Calculated properties

With r2SCAN, we obtain for Mn2Pt (I4/mmm) a volume of 15 Å³/atom.

With r2SCAN, we obtain for ordered FeGa0.5Al0.5 (Pmmm) a volume of 13 Å³/atom.

Calculations on Fe8Ga3O16 (Cmc21) with r2SCAN+U yield a volume of 11 Å³/atom.

With r2SCAN, we obtain for Nb8C (P21/m) a volume of 17 Å³/atom.

Calculations on Sr5GeAs2 (P-1) with HSE06 yield a volume of 34 Å³/atom.

With r2SCAN, we obtain for ScZrO3 (R32) a volume of 12 Å³/atom.

Calculations on FePtIrTe5 (P3m1) with r2SCAN yield a volume of 27 Å³/atom.

With r2SCAN+rVV10, we obtain for ZrSn2Se6 (C2/m) a volume of 26 Å³/atom.